{"compound": "Nb2Ni2GeSi", "space_group": "P4mm, #99", "method": "r²SCAN+rVV10", "density of states within about 0.2 eV of the Fermi level [states/eV per atom]": 0.789}